Calculated properties

Task: estimate the r²SCAN + one-dimensional multiphonon theory with HSE06 coupling result for the Ta–Sn complex (Ta_Hf–Sn_Hf) in m-hafnium oxide (net magnetization 0 μB (q = +1), 1 μB (q = 0), metastable geometry for q = 0) (remark: one charge is never the lowest (negative U); from an extrapolated curve; near or past the s-wave limit, so it only shows fast capture; such values missed their lab check badly, and real capture can be far faster).
Answer: electron trapping cross-section at room temperature, direct multiphonon mechanism, trap charge +1 before capture 1.9e-13 cm²

Task: estimate the HISS + one-dimensional multiphonon theory with HSE06 coupling result for Ir on Ge's site in rutile GeO2 [P42/mnm] (net spin 2 μB at charge +1 and 1 μB at charge 0) (remark: other routes probably dominate; depends on where the coupling is taken; such values missed their lab check badly, and real capture can be far faster).
Answer: hole-capture cross section of the 0 charge state at room temperature, direct multiphonon process 1.1e-21 cm²

Task: estimate the DD-r²SCAN + one-dimensional multiphonon theory with HSE06 coupling result for C on Ge's site next to N on Ge's site in diamond-cubic Ge [Fd-3m] (net spin 1 μB at charge 0 and 0 μB at charge -1) (remark: other routes probably dominate; such values missed their lab check badly, and real capture can be far faster).
Answer: electron trapping cross-section at room temperature, direct multiphonon mechanism, trap charge 0 before capture 8.9e-17 cm²

Task: estimate the DD-r²SCAN + one-dimensional multiphonon theory with HSE06 coupling result for a P vacancy defect in zinc blende gallium phosphide (net spin moment: 0 μB for charge +1, 1 μB for charge 0) (remark: one charge is never the lowest (negative U); from an extrapolated curve; such values missed their lab check badly, and real capture can be far faster).
Answer: hole-capture cross section of the 0 charge state at room temperature, direct multiphonon process 1.1e-20 cm²

Q: What does DD-r²SCAN + one-dimensional multiphonon theory with HSE06 coupling give for Ru on the Ti site in rutile titanium dioxide [P4_2/mnm] (net magnetization 3 μB (q = +1), 2 μB (q = 0), metastable geometry for q = +1) (remark: depends on the cell's size; from an extrapolated curve; other routes probably dominate; depends on where the coupling is taken; such values missed their lab check badly, and real capture can be far faster)?
A: The electron trapping cross-section at room temperature, direct multiphonon mechanism, trap charge +1 before capture is 2.5e-19 cm².

Task: estimate the HSE06 + one-dimensional multiphonon theory result for the N–C complex (N_i–C_Si) in diamond cubic silicon (net spin moment: 0 μB for charge +1, 1 μB for charge 0) (remark: the carrier changes its orbital on the way; such values missed their lab check badly, and real capture can be far faster).
Answer: hole-capture cross section of the 0 charge state at room temperature, direct multiphonon process 2.3e-15 cm², hole-capture cross section of the 0 charge state at 150 K, direct multiphonon process 1.7e-15 cm², hole-capture cross section of the 0 charge state at 450 K, direct multiphonon process 2.7e-15 cm², C_p (300 K, direct multiphonon capture, defect charge q = 0 before capture) 3.5e-08 cm³/s and thermal activation energy of σ_p near 300 K, hole capture by the defect in charge state 0 0.01 eV

Task: estimate the HISS + one-dimensional multiphonon theory with HSE06 coupling result for N on C's site next to interstitial N in 4H-SiC [P63mc] (on the hexagonal site of C, net spin 1 μB at charge +1 and 0 μB at charge 0, in a metastable form at charge +1) (remark: such values missed their lab check badly, and real capture can be far faster).
Answer: hole-capture cross section of the 0 charge state at room temperature, direct multiphonon process 3.9e-16 cm²

Q: What does r²SCAN + one-dimensional multiphonon theory with HSE06 coupling give for the vacancy–O complex (Vac_As–O_As) in ZB gallium arsenide (net magnetization 0 μB (q = +2), 1 μB (q = +1), metastable geometry for q = +2) (remark: one charge is never the lowest (negative U); one vibration describes it poorly; such values missed their lab check badly, and real capture can be far faster)?
A: The hole-capture cross section of the +1 charge state at room temperature, direct multiphonon process is 9e-17 cm².

Q: What does HSE06 + one-dimensional multiphonon theory give for Ti on the Zr site in monoclinic zirconia (net spin moment: 1 μB for charge +1, 0 μB for charge 0) (remark: the same atoms are lower as another defect; the host also self-traps holes; from an extrapolated curve; such values missed their lab check badly, and real capture can be far faster)?
A: The hole-capture cross section of the 0 charge state at room temperature, direct multiphonon process is 1.4e-15 cm², the hole-capture cross section of the 0 charge state at 150 K, direct multiphonon process is 4.2e-16 cm², the hole-capture cross section of the 0 charge state at 450 K, direct multiphonon process is 2.9e-15 cm², the C_p (300 K, direct multiphonon capture, defect charge q = 0 before capture) is 9.2e-09 cm³/s and the thermal activation energy of σ_p near 300 K, hole capture by the defect in charge state 0 is 0.05 eV.

Task: estimate the DD-r²SCAN + one-dimensional multiphonon theory with HSE06 coupling result for interstitial H in zinc-blende CdTe [F-43m] (net spin 1 μB at charge 0 and 0 μB at charge -1) (remark: one charge is never the lowest (negative U); one vibration describes it poorly; such values missed their lab check badly, and real capture can be far faster).
Answer: electron trapping cross-section at room temperature, direct multiphonon mechanism, trap charge 0 before capture 1.8e-24 cm²

Task: estimate the DD-r²SCAN + one-dimensional multiphonon theory with HSE06 coupling result for Pd on the Ga site in β-gallium oxide [C2/m] (gallium site having 6 oxygen neighbours, mean distance 2.00 Å, excess of spin-up over spin-down worth 0 μB at charge +1 and 1 μB at charge 0) (remark: from an extrapolated curve; other routes probably dominate; depends on where the coupling is taken; such values missed their lab check badly, and real capture can be far faster).
Answer: electron trapping cross-section at room temperature, direct multiphonon mechanism, trap charge +1 before capture 6.6e-19 cm²

Q: What does HISS + one-dimensional multiphonon theory with HSE06 coupling give for the H–vacancy complex (H_i–Vac_Si) in beta-silicon nitride (net spin moment: 1 μB for charge 0, 0 μB for charge -1) (remark: from an extrapolated curve; near or past the s-wave limit, so it only shows fast capture; such values missed their lab check badly, and real capture can be far faster)?
A: The hole-capture cross section of the -1 charge state at room temperature, direct multiphonon process is 5.3e-14 cm².

Task: estimate the DD-r²SCAN + one-dimensional multiphonon theory with HSE06 coupling result for Rh on the Hf site in HfZrO4 (HZO) [Pc] (net magnetization 1 μB (q = -4), 0 μB (q = -5), metastable geometry for q = -4) (remark: it has rearranged away from the named sites; one charge is never the lowest (negative U); the repulsion is overstated; such values missed their lab check badly, and real capture can be far faster).
Answer: electron trapping cross-section at room temperature, direct multiphonon mechanism, trap charge -4 before capture 2.8e-21 cm²

Task: estimate the HISS + one-dimensional multiphonon theory with HSE06 coupling result for N on the O site in C-type yttrium oxide (net spin moment: 1 μB for charge 0, 0 μB for charge -1) (remark: the host also self-traps holes; other routes probably dominate; such values missed their lab check badly, and real capture can be far faster).
Answer: hole-capture cross section of the -1 charge state at room temperature, direct multiphonon process 2.2e-23 cm²

Task: estimate the DD-r²SCAN + one-dimensional multiphonon theory with HSE06 coupling result for Sn on In's site next to interstitial O in InGaZnO4 [P2/m] (with its cations ordered, on the In site with 6 O neighbours at a mean 2.19 Å, net spin 1 μB at charge 0 and 0 μB at charge -1) (remark: one charge is never the lowest (negative U); it has rearranged away from the named sites; the pair isn't bound at some charges; the carrier changes its orbital on the way; one vibration describes it poorly; such values missed their lab check badly, and real capture can be far faster).
Answer: electron trapping cross-section at room temperature, direct multiphonon mechanism, trap charge 0 before capture 9.7e-20 cm²

Task: estimate the r²SCAN + one-dimensional multiphonon theory with HSE06 coupling result for a Se antisite on the Zn site in zinc blende ZnSe (net spin moment: 1 μB for charge +1, 0 μB for charge 0) (remark: such values missed their lab check badly, and real capture can be far faster).
Answer: hole-capture cross section of the 0 charge state at room temperature, direct multiphonon process 7.5e-15 cm²